DFT results

With DFT (PBE), we obtain for SnGe$_{3}$Si$_{2}$N$_{8}$ (#6) a hole effective mass (harmonic mean over directions) of 1.719 m0.